Simulation summary

Crystal & Theory & Remark & Result \\
\hline
O-site F dopant in a-InGaZnO$_{4}$ (270 K/ps quench) & HSE06 (relaxed in HSE06) & a learned potential made the glass; not checked against measurements; the sites that gave a value needn't be typical & O vacancy filling energy standard deviation across sites (½F$_{2}$ as the source, initial charge 0, final charge +1, Fermi energy at the CBM) 0.39 eV; O vacancy filling energy standard deviation across sites (½F$_{2}$ as the source, initial charge +2, final charge +1, Fermi energy at the CBM) 0.56 eV \\
N occupying the oxygen site in amorphous 4:1:1 In-Ga-Zn oxide & DFT-r2SCAN & a learned potential made the glass; not checked against measurements, and a related check on crystals missed; the sites that gave a value needn't be typical & O vacancy filling energy standard deviation across sites (½N$_{2}$ as the source, initial charge +2, final charge -1, Fermi energy at the CBM) 0.62 eV \\